| compound | symmetry | case | theory | density of states within about 0.4 eV of the Fermi level [states/eV per atom] |
|---|---|---|---|---|
| IrNiY2 | P4/mmm | point defect Co_Ni, substituted fraction x = 1/8 | r²SCAN | 0.530 |
| MgZrPd2 | P4/mmm | neutral Pd vacancy, 32-atom cell | r2SCAN+D3(BJ)-ATM+SOC | 0.690 |
| Y7RuI12 | R-3 | Br substituting for I (site 1 of 2), 1 in 24 | optB88-vdW | 0.493 |
| PPt2Se15Sn4Ta2 | Cm | near configuration | HISS | 0.207 |